Calculated properties

Within HSE03, WRe4Al (F-43m) is found to have a lowest zone-centre optic mode frequency (negative when imaginary) of 35.95 1/cm. Within MACE-MPA-0 (machine-learned potential), C4 Ru3 Ti3 (P3m1, no. 156) (remark: doubtful: it relaxed to a cell whose proportions differ from the given one's by over 8%) is found to have a lowest zone-centre optic mode frequency (negative when imaginary) of -97.85 1/cm. Within PET-OMat-S (machine-learned potential), Ag1 Mg4 Pd1 Pt2 (R3̄m, no. 166) is found to have a lowest zone-centre optic mode frequency (negative when imaginary) of 66.12 1/cm. C₁₀H₁₄FeN₄O₁₂ (P1̄, no. 2) (under 2 GPa) was studied in r2SCAN+rVV10, where its lowest zone-centre optic mode frequency (negative when imaginary) equals 68.01 1/cm.